According to PBEsol on HSE06 geometries, the vacancy-Cd pair (V_N–Cd_Ga) in α-GaN (charge +1, spin 1/2, about Cs symmetry, nucleus: Ga with 4 N at 1.93 to 1.98 Å, 5.45 Å from the atom with the most spin, mean of 2 alike) (remark: this charge is never the stable one) has a ⁶⁹Ga quadrupolar coupling constant CQ of 10.4 MHz and a net spin within the atom's Voronoi cell of 0.004 electrons.
At the HSE06 level, substitutional Ti on the La site (Ti_La) in hexagonal La2O3 in P-3m1, No. 164 (charge +2, spin 1/2, about Cs symmetry, nucleus: Ti with 4 O at 1.82 to 1.84 Å, part of the defect, 3.32 Å from the atom with the most spin) (remark: transition-metal guests' couplings missed their lab check) shows an isotropic HFCC of titanium-47 of 0.77 MHz and a dipolar hyperfine constant T for ⁴⁷Ti (A∥ = a_iso + 2T) of -0.09 MHz.
At the RPBE ΔSCF on r²SCAN+rVV10 geometries level, a Cl atom (bonded to W) of intact adsorbed WCl5 on pristine aluminum (111) substrate (coverage 0.91 per nm²) (remark: not checked against measurements; may be in another magnetic state; a charge-transfer final state, so the main line may lie higher) shows a ΔBE(Cl 2p3/2) vs. Cl bonded to H in HCl(g) (adsorbate-free surface work function Φ added) of -6.14 eV.
At the r²SCAN level, a Ga atom (neighbours O at 1.88, 1.90 and 1.90 Å; H at 2.13 Å; nearest metal Zn at 2.72 Å; 1.7 Å from the defect) with the most spin in its sphere at an O vacancy with one H 2.3 Å away (charge 0; as H on metal; the missing O was bonded to 1 Ga and 2 Zn; the metals nearest to the vacant site are Ga at 1.7 Å, Zn at 1.8 Å, Zn at 2.2 Å, Zn at 2.6 Å and Ga at 3.2 Å) in amorphous indium gallium zinc oxide with an atomic ratio of In:Ga:Zn = 1:3:6 (remark: a learned potential made the glass; this form is never the stable one in HSE06) shows a s-projected atomic spin population (PAW sphere) of 0.117 electrons, a p-projected spin density integrated over the atomic PAW sphere of 0.104 electrons and a d contribution to the atomic spin moment inside the PAW sphere of 0.003 electrons.
At the ωB97M-V/SMD//B3LYP-D4 level, the first transition state in the aqueous cleavage of the Si-O bond of SiH2(SiH3)-OH (a cluster model of silicon) by OH⁻ (3 further explicit waters, etchant at 1 mol/L, associative path; at this point: Si-O forms) shows a Wiberg bond order (WBO) of the silicon–oxygen bond to the leaving group of 0.76, a partial charge on the central Si from IAO population analysis of 0.88 e, an IAO atomic charge on the departing O atom of -0.93 e and a bond order (Wiberg) of the nascent Si–O bond of 0.10.
According to RPBE + harmonic transition-state theory on rescaled r²SCAN geometries and vibrations, one additional He atom incorporated in an amorphous W2N matrix (mean over cells, no tunneling) (remark: not checked against measurements; leaves out a cell with no converged saddle; for H in metallic glasses such barriers are mostly above the measured ones; a learned potential made the glass; may be off by several orders of magnitude) has a diffusion coefficient at 25 °C as log₁₀(D/(m²/s)) of -58.4, a diffusion coefficient at 100 °C as log₁₀(D/(m²/s)) of -48.0 and a diffusion coefficient at 400 °C as log₁₀(D/(m²/s)) of -29.5.
At the r²SCAN level, an In atom (bonded to 5 O; to 6 O without the defect; 2.32 Å from the defect) at an O vacancy (charge +2; the missing O was bonded to 2 In and 2 Zn; nearest metals Zn at 2.1 Å, Zn at 2.2 Å, In at 2.3 Å, In at 2.8 Å and In at 3.3 Å) in indium zinc oxide (amorphous, 1 In per 1 Zn) (remark: such values missed their lab check, which had only other elements; a learned potential made the glass) shows a quadrupole coupling constant C_Q of ¹¹⁵In of 140 MHz and an asymmetry parameter η of the electric field gradient tensor of 0.58.
According to r²SCAN, the nearest metal to an H on metal at an O vacancy holding two H (charge +2) in amorphous indium gallium zinc oxide with an atomic ratio of In:Ga:Zn = 1:1:2 (remark: such values missed their lab check; a learned potential made the glass; some sites include a lasting rearrangement of the glass) has an average absolute value of e²qQ/h (C_Q) for ⁶⁷Zn at 6 such sites occupied by zinc of 25.2 MHz, a smallest magnitude of C_Q = e²qQ/h for ⁶⁷Zn among 6 sites where the species is Zn of 19.5 MHz, a ⁶⁷Zn NMR quadrupolar coupling magnitude abs(C_Q), highest of 6 Zn sites of 38.2 MHz and a 1σ scatter of absolute ⁶⁷Zn C_Q values over 6 sites occupied by Zn of 7.1 MHz.
According to r²SCAN with HSE06 band edges, vanadium (V, which isn't a vacancy) on B's site in Al7BN8 in Cm (an ordered alloy) (remark: this method missed its lab check) has a most positive stable charge state of 2 e and a minimum stable charge state of -1 e.
According to PBEsol on r²SCAN geometries, substitutional In on the Ir site (In_Ir) in tetragonal IrO2 in P4_2/mnm, No. 136 (remark: not checked against measurements) has a defect formation energy of dissolved In, chemical potentials fixed by bulk In and bulk Ir of -1.27 eV.
At the ωB97X-D3(BJ) level, the transition state of the gas-phase protolysis SiH2I2 + CH3CH(CH3)OH → SiHI2OCH(CH3)2 + H2 (singlet path) shows a r(Si–H) for the bond being broken of 1.72 angstrom, a Si–H Mayer BO (bond being broken) of 0.57, a r(H–O) for the bond being broken of 1.14 angstrom, a H–O Mayer BO (bond being broken) of 0.47, a r_Si–O (forming bond) of 1.77 angstrom and a Mayer's bond order for the nascent silicon-oxygen bond of 0.80.
According to RPBE, an ordered substitutional alloy with Cd occupying 1/8 of the In sites in InP in F-43m, No. 216 (neutral In7CdP8 cell of symmetry F-43m, in tension along [111], other stresses relaxed) has a true stress σ at a tensile strain of 1% of 0.78 GPa, a true stress σ at a tensile strain of 2.5% of 1.94 GPa, a true stress σ at a tensile strain of 5% of 3.88 GPa, a true stress σ at a tensile strain of 7.5% of 5.73 GPa, a true stress σ at a tensile strain of 10% of 7.38 GPa and a true stress σ at a tensile strain of 12.5% of 8.64 GPa.
At the HSEsol level, a vacancy of Ge next to a vacancy of Ge in diamond-cubic Ge in Fd-3m (in its lowest form at each charge) (remark: the spin is unsure) shows a relaxation volume for q = -2, EF at the VBM of -32.2 Å³, a trace of the relaxation volume tensor for q = -2, EF at the CBM of -47.9 Å³, a change in formation energy per unit tensile biaxial strain in the (001) plane for charge state -2 with the Fermi level at the valence band maximum of 198 meV/%, a strain sensitivity of the defect formation energy under [110] uniaxial tensile stress, signed minimum over orientations (q = -2, Fermi level at VBM) of 71 meV/% and a max. dE_f/dε over orientations (uniaxial stress ∥ [110], tensile ε > 0, q = -2, EF = E_VBM) of 122 meV/%.
At the r²SCAN level, a free-standing 3.08 nm thick (111) film of Rh in Fm-3m (14 atomic layers, with 8 H atoms/nm² adsorbed in an ordered layer on the top face, 300 K, current along [10-1], by projection on atomic spheres) (remark: magnetic here, unlike the bulk, perhaps spuriously; functionals differ widely on its moments) shows a fraction of the ballistic conductance carried by layer 6 from the top of 7.2 %, a fraction of the ballistic conductance carried by layer 7 from the top of 7.0 %, a fraction of the ballistic conductance carried by layer 8 from the top of 7.0 %, a fraction of the ballistic conductance carried by layer 9 from the top of 7.0 %, a fraction of the ballistic conductance carried by layer 10 from the top of 7.2 % and a fraction of the ballistic conductance carried by layer 11 from the top of 6.9 %.
At the PW6B95-D3(BJ)//ωB97X-D3(BJ) level, the gas-phase ligand exchange Sc(Me-amd)3 + BH3 → ScH(Me-amd)2 + BH2N(C(CH3)(NCH3))(CH3) (Me-amd: N,N'-dimethylacetamidinate) (remark: not checked against measurements; a lower saddle may exist) shows a H(TS) − ΣH(isolated starting reactants) at 298 K for step 1 of 2 on the singlet path of -12.1 kJ/mol.
At the G0W0@ωB97X-D3(BJ)//ωB97X-D3(BJ) level, gaseous S(OH)(OiPr) (name: hydroxo(isopropoxo)sulfur) (remark: not checked against measurements) shows a binding energy of occupied level 15, counted from the highest, with levels of like energy grouped of 22.1 eV, a binding energy of occupied level 16, counted from the highest, with levels of like energy grouped of 22.8 eV, a binding energy of occupied level 17, counted from the highest, with levels of like energy grouped of 25.3 eV, a binding energy of occupied level 18, counted from the highest, with levels of like energy grouped of 31.7 eV and a binding energy of occupied level 19, counted from the highest, with levels of like energy grouped of 32.9 eV.
At the r²SCAN level, an O atom (bonded to 1 Ga and 3 Zn; 3.33 Å from the defect) at interstitial H (charge +1; as a hydroxyl; nearest metals Zn at 2.4 Å, Zn at 2.5 Å, Zn at 2.5 Å, Ga at 3.0 Å and Zn at 3.0 Å) in gallium zinc oxide (amorphous, 1 Ga per 1 Zn) (remark: such values missed their lab check; a learned potential made the glass) shows a C_Q(¹⁷O) of 3.30 MHz and an asymmetry parameter η of the electric field gradient tensor of 0.27.
According to ωB97M-V/C-PCM//B3LYP-D4, Si(SiH3)3-Cl + OH⁻ (Si-Cl cleavage in water, cluster model of halogen-etched Si) (2 further explicit waters, etchant at 1 mol/L, direct path with no adduct) (remark: this method missed its lab check; rough, as its top isn't a saddle) has a Gibbs energy of activation at 25 °C taken as the largest increase from the reactants or any preceding minimum of 33.9 kJ/mol and a log10 of the per-bond transition state theory rate in s⁻¹ at 25 °C in 1 M etchant of 6.9.
According to r²SCAN+rVV10, the etch step (*Si)(*SiH)2Si(OH) + HF(g) → (*SiH)2SiF(OH) + *SiH (HF breaking the Si-Si back bond) on (110)-oriented silicon in which every top surface atom carries one H atom (1.25 nm² cell) has a ZPE correction to the activation energy from the adsorbed state of -0.10 eV, a ΔE_ZPE of the transition state vs. separated reactants of -0.02 eV, a zero-point energy correction to the adsorption energy prior to reaction of 0.07 eV and a zero-point term in the energy of reaction, referenced to the separated reactants of 0.02 eV.
At the r²SCAN on HSE06 geometries level, the Sc-Ge pair (Sc_Zr–Ge_Zr) in baddeleyite (ZrO2) (charge 0, spin 1/2, about C1 symmetry, nucleus: O with 3 Zr at 2.11 to 2.17 Å and 1 O at 2.16 Å, 2.16 Å from the atom with the most spin) (remark: a lower, rearranged state exists; in a test radical the isotropic part was over 25% off the all-electron value) shows a ¹⁷O isotropic hyperfine coupling constant of -86.9 MHz and a uniaxial hyperfine constant b of the oxygen-17 nucleus (A∥ = a + 2b) of -69.1 MHz.
According to r²SCAN, Ge on In's site next to Mg on In's site in bixbyite In2O3 in Ia-3 (charge 0, on the In site with 6 O at 2.18 Å and the In site with 6 O at 2.13 to 2.23 Å) has an avg. Bader charge (2 O sites, 3.4 Å from defect center) of -1.28 e, an O Bader charge (one atom, 3.6 Å from the defect center) of -1.34 e, an In Bader charge (one atom, 3.9 Å from the defect center) of 1.94 e and an In Bader charge (one atom, 4.5 Å from the defect center) of 1.93 e.
At the HSE06 on r²SCAN+rVV10 geometries level, wurtzite-structure AlN containing 8.33 at.% calcium and 8.33 at.% titanium relative to total cations ((0001) film at +3% biaxial strain, one quasi-random Al40Ca4Ti4N48 cell, lowest unconstrained path found for polarization reversal in 48 formula units) shows a calculated electronic band gap (at the transition state) of 2.89 eV.
At the HSE06 level, a near-interface O vacancy with incorporated Cl in the Si4O5N2/Si(001) stack (0.3 Å into the amorphous Si4O5N2 from interface 1) (remark: one site in one model) shows a total spin moment in charge state +1 of 0.00 μB, a length of the shortest bond formed by the Cl atom, with Si, charge state +1 of 2.109 angstrom and a q_IAO(Cl), charge state +1 of -0.12 e.
At the r²SCAN level, an extra Mn atom in organosilicate glass (SiCOH) with one methyl group to each Si (charge 0, mean over cells' lowest sites) (remark: not checked against measurements; the glass is a bond-switching model) shows a dissolution energy relative to bulk Mn of 2.19 eV and a solution energy referenced to the isolated Mn atom of -1.03 eV.